amorphous InGaZnO4 quenched at 3 K/ps, O atom (bonded to 2 In and 1 Ga; 2.89 Å from the defect) at an O vacancy (charge +2; the missing O was bonded to 2 In, 1 Ga and 1 Zn; nearest metals In at 2.4 Å, In at 2.5 Å, Zn at 2.5 Å, Ga at 2.9 Å and Ga at 3.4 Å) | DFT-r2SCAN (remark: such values missed their lab check; a learned potential made the glass) | ¹⁷O NMR quadrupolar coupling parameter C_Q 5.62 MHz | quadrupole asymmetry parameter η 0.44